Calculated properties

formula & symmetry & case & theory & remark & substitution energy [eV] \\
\hline
Ca2GdO3 & C2/m & Hf substituting for Ca, 1 in 8 & PET-OMat-S (machine-learned potential) & - & 1.57 \\
hexagonal BaMnCO3F2 & P6_3/m & K_Ba, substitution level 1/6 & r2SCAN & - & 3.50 \\
Ir2PdSn4 & R-3m & Cd substituting for Sn (6-fold site), 1 in 16 & r2SCAN & - & 0.71 \\
alpha-Sn & Fd-3m & Cu_Sn, substitution level 1/32 & HSE06 & doubtful & 1.80 \\
monoclinic SrTeO3 & P2_1/c & S_O (site 3 of 3), substitution level 1/24 & BEEF-vdW & doubtful: it includes the strain energy of another functional's geometry & 2.32 \\
hexagonal Mg3Pt3Al2 & P6_3/mcm & In_Mg, substitution level 1/12 & SCAN+rVV10 & doubtful: it includes the strain energy of another functional's geometry & 0.37 \\
D019 WCo3 & P6_3/mmc & vanadium incorporated on the Co sublattice, substitution level 1/18 & PBEsol & - & 0.79 \\
hexagonal Hf5Si3 & P6_3/mcm & Co_Si, substitution level 1/12 & r2SCAN+rVV10 & - & 2.22 \\